Crystal  Symmetry  System  Functional  Result
ScInGa2O6  R3  on the lattice of ScAl2InO6  r2SCAN  average electron effective mass 0.34 mₑ
chalcopyrite MgSnAs2  I-42d  -  WC  atomic volume 28 Å³ per atom